When HfZrO4 (P-4m2) (-0.8% uniaxial strain along [110]) is calculated with GW (G0W0 from PBE), the calculated smallest direct gap is 5.971 eV. When NaPbI₃ (Pm3̄m) is calculated with HSE06@PBE, the calculated smallest direct gap is 1.494 eV.